Calculated properties

At the r2SCAN level, the neutral V_Ga defect (3-fold site) in MoGa3 (P42/mnm) (32-atom cell) shows a mean outward shift of the defect site's first shell of neighbours of 0.009 Å and a largest shift of a host atom of 0.146 Å.
According to PBEsol, Cu substituting for Au in Zr3Au2Al (Fd-3m) (1 in 8) has a substitution energy of 0.72 eV.
At the LDA level, CuCr5Se8 (I-4m2) shows a density of states within about 0.4 eV of the Fermi level of 0.363 states/eV per atom, a spin polarisation near the Fermi level of 68.28 % and a largest spin moment on one atom of 3.275 μB.
At the r2SCAN level, the Au_Cu defect in ScCoCuSn (F-43m) (1 in 8) shows a substitution energy of 0.00 eV.
According to PBEsol, a neutral S vacancy (next to 2 Bi and 1 La) in Rb2LaBiS4 (P2/m) (32-atom cell) has a calculated widest gap near the Fermi level of 1.131 eV and a calculated gap between filled and empty levels of 1.131 eV.
According to r2SCAN, SrAuAg2 (R3m) has a density of states within about 0.2 eV of the Fermi level of 0.310 states/eV per atom and a mean Fermi velocity of 8.240 10⁵ m/s.
According to PET-OMAD-S (machine-learned potential), a neutral N vacancy (site 3 of 5) in Hf8CN7 (P2/m) (32-atom cell, from the pure elements) has a formation energy of 3.69 eV.
At the r2SCAN level, the neutral Rh_Ca defect in Ca2Rh6B (Fm-3m) (36-atom cell) shows a density of states within about 0.4 eV of the Fermi level of 0.805 states/eV per atom.
At the HISS+SOC level, a half-Heusler TiIrAs(110) slab (8.3 Å film) shows an electron affinity of 3.93 eV.
According to r2SCAN, the neutral V_Ru defect (next to 4 Rh and 8 Ru) in Ru2RhPt (P4mm) (32-atom cell, from the pure elements) has a formation energy of 2.62 eV.
According to BEEF-vdW, the (11-20) surface of Ta4C2N (R-3m) (6.2 Å film) (remark: doubtful: it includes the strain energy of another functional's geometry) has a surface energy of 3.21 J/m².
At the HISS level, an ultrathin sheet of AsSBr (P21/m) (2 layers) shows an ionization potential of 6.99 eV.
At the PBEsol level, the Cs_Ba defect (site 1 of 2) in four-layer hexagonal barium ruthenium trioxide (1 in 8) shows a density of states within about 0.4 eV of the Fermi level of 0.609 states/eV per atom.
According to MACE-MPA-0 (machine-learned potential), a CoNiCu4(010) slab (Cm) (4.9 Å film) has a surface energy of 1.70 J/m².
At the BLYP level, a ruthenium diboride(110) slab (Pmmn) (9.7 Å film) shows a density of states within about 0.2 eV of the Fermi level of 0.362 states/eV per atom.
At the r²SCAN+SOC level, Ga substituting for B in PtB (R-3m) (1 in 14) shows a density of states within about 0.4 eV of the Fermi level of 0.255 states/eV per atom.
According to HSE06, Cd substituting for Cu in Cu2MnGeS4 (I-42m) (1 in 8) (remark: doubtful: the moment doesn't fit the electron count, so bands are partly filled on this k-mesh) has a calculated widest gap near the Fermi level of 1.227 eV, a calculated gap between filled and empty levels of 0.000 eV, a net spin moment of the cell of 19.25 μB and a largest spin moment on one atom of 4.406 μB. In experiments on undoped Cu2MnGeS4 (Pmn21), the band gap is 1.9 eV.
According to vdW-DF3-opt2, the As_Se defect in rock salt yttrium monoselenide (Fm-3m) (1 in 27) has a density of states within about 0.4 eV of the Fermi level of 0.467 states/eV per atom.
According to HISS, Sc4SbTe3 (I4/mmm) has a density of states within about 0.2 eV of the Fermi level of 0.471 states/eV per atom.
According to LDA, HgAl2SnO6 (R-3) has a mean electron effective mass of 0.33 electron masses.
At the HSE06 level, W substituting for Sc in ScHfSb (P4/nmm) (1 in 8) shows a density of states within about 0.4 eV of the Fermi level of 0.583 states/eV per atom.
At the MS-B86bl level, Ba3Sr3Ca (P63/m) shows a density of states within about 0.4 eV of the Fermi level of 1.524 states/eV per atom.
At the HSE06 level, Y8C3NS4 (R-3m) shows a density of states within about 0.4 eV of the Fermi level of 0.127 states/eV per atom.
At the RS-DDH level, Ti substituting for Mn in Li2MnBr5 (Cm) (1 in 4) (remark: doubtful: the moment doesn't fit the electron count, so bands are partly filled on this k-mesh) shows a calculated widest gap near the Fermi level of 1.180 eV, a calculated gap between filled and empty levels of 0.000 eV, a net spin moment of the cell of 4 μB and a largest spin moment on one atom of 4.342 μB.